With r2SCAN molecular dynamics, we obtain for the recoil ejection of ZnF from the surface of HF-modified (3.4 nm⁻²) reconstructed a-InGaZnO4 surface with OH (collective outward surface-normal recoil of 8.927 eV on ZnF with its co-shared ligands, 3 Zn-O and 1 F-Zn substrate bonds, Zn 1.29 Å below the highest atom, 1.16 nm² cell, 0 K, one trajectory, ejecta = kicked atoms and ligands that came along, less those that separated) (remark: may be off, as the trajectory didn't conserve energy well; a learned potential made the glass) a decelerating force on the departing fragment at 11.8 fs of 1.92 eV/Å, a decelerating force on the departing fragment at 23.8 fs of 2.09 eV/Å, a decelerating force on the departing fragment at 35.8 fs of 2.55 eV/Å, a decelerating force on the departing fragment at 50.8 fs of 3.08 eV/Å, a decelerating force on the departing fragment at 67.3 fs of 3.27 eV/Å and a decelerating force on the departing fragment at 88.3 fs of 2.86 eV/Å.

With r2SCAN molecular dynamics, we obtain for the recoil ejection of SiCl from the surface of β-Si3N4(0001) with 6.0 NH2 and 6.0 NH per nm², then modified (NH2 replaced by Cl: 0.7 per nm²) (kick along the outward normal to the group SiCl as a whole, which has 3 Si-N bonds to the surface and whose Si lies 2.30 Å below the highest atom, 1.50 nm² cell at 0 K, one trajectory after a recoil of 37.37 eV, the departing fragment being the kicked atoms with any ligands that hung on them, less any that have broken away) a decelerating force on the departing fragment at 5.08 fs of 7.58 eV/Å, a decelerating force on the departing fragment at 10.23 fs of 9.27 eV/Å, a decelerating force on the departing fragment at 15.46 fs of 6.24 eV/Å, a decelerating force on the departing fragment at 21.62 fs of 3.73 eV/Å, a decelerating force on the departing fragment at 26.93 fs of 3.43 eV/Å and a decelerating force on the departing fragment at 33.24 fs of 3.66 eV/Å.